We ran harmonic transition-state theory on optB88-vdW//rev-vdW-DF2 on (CH3)3CN_ads → CH3C(CH2)(CH3)N_ads + H_ads on silicon-terminated TaSi2(10-12) (remark: the same calculation in rev-vdW-DF2 missed its lab check on barriers; the surface itself rearranges) and found that its log10 of the forward rate constant in s⁻¹ at 200 °C is -3.7, its log10 of the forward rate constant in s⁻¹ at 300 °C is -0.9, its log10 of the forward rate constant in s⁻¹ at 400 °C is 1.1 and its base-10 logarithm of the per-site reverse rate constant in s⁻¹ at 300 °C and unit coverages is -3.7.
We ran ωB97M-V//ωB97X-D3(BJ) on gaseous CF3CF=CHF (name: (Z)-1,2,3,3,3-pentafluoropropene) and found that its C 2p character of the vertically ionized orbital is 64 %, its F 2p character of the vertically ionized orbital is 30 %, its weight of the vertical-ionisation hole orbital outside the span of the occupied free-atom shells is 6 % and its r_rms (ionized orbital, vertical ionization) is 1.4 Å.
We ran DFT-r2SCAN on a freestanding NW (wire axis ∥ [111], D = 0.61 nm) of W (space group #229) (5 atoms per unit cell, T = 300 K, transport along the wire axis) (remark: not checked against measurements; another spin state competes) and found that its ballistic conductance Gb with EF shifted by -0.2 eV is 6.17 G₀, its ballistic conductance Gb with EF shifted by -0.1 eV is 6.91 G₀, its ballistic conductance Gb with EF shifted by +0.1 eV is 6.01 G₀ and its ballistic conductance Gb with EF shifted by +0.2 eV is 5.95 G₀.
When a C atom (bonded to 3 H and O; one of 3 alike) of gaseous trimethoxy(methyl)silane (SiMe(OMe)3) (isolated gas-phase molecule) is calculated with PBEsol ΔSCF on r2SCAN+rVV10 geometries, the C 1s core ionization energy (vacuum-level reference, calibrated using one measured peak) is 292.14 eV and the EB(C 1s) − EB(C 1s of C bonded to 4 H in gas-phase CH4) is 1.30 eV.
We ran HSE06 on r2SCAN+rVV10 geometries on wurtzite GaN with B on 4.17% of the cation sites ((0001) film at +2% biaxial strain, one quasi-random Ga46B2N48 cell) (remark: this method missed its lab check) and found that its calculated energy gap (counting any defect levels) is 3.13 eV.
When TS2 for cleavage of the B–N bond of the SiBN model cluster B(OH)2-NHSiH3 by HF in water (3 further explicit waters, etchant at 1 mol/L, associative path; at this point: 2 H transfers) is calculated with B3LYP-D4/C-PCM, the distance between the central B and the leaving N is 1.542 Å and the magnitude of the imaginary wavenumber is 748 cm-1.
We ran r2SCAN+rVV10 on a substrate-free HfO2 film 3 cation layers thick, cut parallel to the (111) plane of the cubic Fm-3m crystal (uncovered surfaces, symmetry kept fixed) (remark: this method missed its lab check; keeps its phase only while its symmetry is held) and found that its expansion (+) or contraction (−) of the 1–2 cation layer spacing relative to bulk (numbering starts at the outermost layer, both faces averaged) is -1.3 %.
When a surface Rh atom (bonded to 9 Rh, and to Cl of the adsorbate; 0.1 Å above the adsorbate-free surface's top heavy atom; one of 4 alike) beside intact adsorbed TaCl5 on adsorbate-free Rh(111) (adsorbed at a surface density of 1.01 × 10¹⁴ per cm²) is calculated with r2SCAN ΔSCF on r2SCAN+rVV10 geometries (remark: its lab check passed, but had no case like this), the Rh 3d5/2 BE (vs. EF, one-point calibration to experiment) is 306.83 eV, the Rh 3d5/2 BE shift from the substrate signal is -0.39 eV, the initial-state contribution to the Rh 3d5/2 core-level shift relative to the substrate peak is -0.47 eV and the final-state term of ΔEB(Rh 3d5/2) relative to the substrate peak is 0.08 eV.
We ran PBE0-D3(BJ)/SMD//B3LYP-D4 on the H3PO4-assisted hydrolysis of the Si–Si bond in the silicon cluster model SiH(SiH3)(OH)-SiH3 in aqueous solution (explicit solvation by 3 further H2O, 1 mol dm⁻³ etchant, by an associative mechanism) (remark: this method missed its lab check; the change with temperature is unreliable) and found that its log10 of the Eyring rate constant per bond (s⁻¹) at 80 °C and 1 M etchant is -4.0 and its log10 of the Eyring rate constant per bond (s⁻¹) at 160 °C and 1 M etchant is -2.8.
We ran DFT-PBEsol on vacancy-compensated Be-doped HfO2 in the antipolar Pbca structure, 3.12% Be on cation sites, 1.56% V_O on O sites (fully relaxed, single Hf31BeO63 SQS) (remark: not checked against measurements) and found that its calculated energy gap (counting any defect levels) is 3.73 eV.
We ran optB88-vdW//rev-vdW-DF2 on the reaction CH3OH* → CH2OH* + H* on Co(0001) (remark: not checked against measurements) and found that its ΔrE for separately adsorbed species is 0.16 eV.
When a substrate-free layer, 1.18 nm thick, parallel to the (001) plane of AsNb (space group #109) (thickness: 8 atomic layers, surfaces: nonequivalent, top termination: Nb) is calculated with RPBE on rescaled r2SCAN geometries (remark: this method missed its lab check on elements' work functions), the work function Φ averaged over both faces is 4.26 eV.
When an O atom (bonded to 2 In and 1 Ga; 2.79 Å from the defect) at interstitial H (charge +1; as a hydroxyl; nearest metals Ga at 2.4 Å, Ga at 2.6 Å, Zn at 2.7 Å, Zn at 2.9 Å and In at 3.2 Å) in amorphous InGaZnO4 of low density (4.75 g/cm³) is calculated with DFT-r2SCAN (remark: not checked against measurements; a learned potential made the glass; without the cell's charged background, about 0.2 eV higher per unit of positive charge; with the core hole its sign may differ), the O 1s binding energy shift in the initial-state approximation, relative to the O mean in the pristine film is -0.01 eV and the O 1s binding energy shift in the initial-state approximation, relative to the same atom without the defect is 0.19 eV.
We ran LAK on r2SCAN geometries on an O atom (bonded to 1 In and 2 Ga; 2.54 Å from the defect) at an O vacancy holding two H (charge 0; as two H on metals; the missing O was bonded to 2 In, 1 Ga and 1 Zn; nearest metals In at 1.6 Å, Ga at 1.8 Å, Zn at 2.7 Å, In at 3.3 Å and Ga at 3.8 Å) in amorphous In-Ga-Zn oxide (In:Ga:Zn = 1:3:2) (remark: such values missed their lab check; a learned potential made the glass; the structure isn't a minimum in HSE06; includes a lasting rearrangement of the glass) and found that its ¹⁷O QCC (C_Q) is -3.43 MHz.
When the second intermediate in the aqueous oxidation of the Ga-P bond of Ga(OH)2(H2O)-PH2 (a cluster model of GaP) by Cl2 (3 further explicit waters, etchant at 1 mol/L, multistep oxidation; at this point: with the bond whole and no new group other than water on the metal after the oxidant has split) is calculated with ωB97M-V/SMD//B3LYP-D4, the Wiberg index of the scissile Ga–P bond to the leaving group is 0.62, the charge of the central Ga in Knizia's intrinsic atomic orbital scheme is 1.21 e and the IAO charge q(P) of the leaving atom is 0.52 e.
When the Cl(ads) layer on Ni/Si-terminated NiSi(010) (unit cell with b < a < c) (supercell area of 1.16 nm²) is calculated with harmonic free energies on rev-vdW-DF2 (remark: not checked against measurements; rough, and ignores reactions), the θeq(200 °C, 10 Pa Cl2) is 10.4 per nm², the θeq(300 °C, 10 Pa Cl2) is 10.4 per nm² and the θeq(400 °C, 10 Pa Cl2) is 8.7 per nm².